Simulation summary

1. amorphous InGaZnO4 (cooled at 270 K/ps), O atom (bonded to 2 In and 2 Zn; 3.39 Å from the defect) at interstitial H (charge +1; as a hydroxyl; nearest metals In at 2.5 Å, Zn at 2.5 Å, Zn at 2.7 Å, Zn at 2.7 Å and In at 2.7 Å): r²SCAN (remark: such values missed their lab check; a learned potential made the glass) NQCC C_Q for ¹⁷O -2.28 MHz, EFG asymmetry parameter η 0.75